First-principles data

Task: estimate the WC result for trigonal LaLuY2O6 in P3m1.
Answer: hole eff. mass (directional harmonic avg.) 1.232 mₑ

Q: What does r2SCAN meta-GGA give for tetragonal Tl3InS4 in I422?
A: The hole eff. mass (directional harmonic avg.) is 0.544 mₑ.